DFT results

| Crystal | Case | Theory | Remark | Result |
|---|---|---|---|---|
| Ga vacancy with added 3 H near the interface of amorphous SiO2 on amorphous InGaZnO4 (model 2) | 2.4 Å into the a-InGaZnO4 from interface 1 | HSE | one site in one model; a metastable level; the glass itself may hold the carrier; includes a wider rearrangement of the stack; this method missed its lab check | ε(+2/+1) − E_VBM, a-InGaZnO4 1.92 eV |
| N on O's site with added F near the interface of amorphous Al2O3 on amorphous InGaZnO4 | 0.2 Å into the amorphous InGaZnO4 from interface 1 | HISS | one site in one model; one charge is only metastable; the glass itself may hold the carrier; includes a wider rearrangement of the stack; the same calculation in HSE06 missed its lab check | ε(+1/0) − E_VBM, a-InGaZnO4 3.79 eV |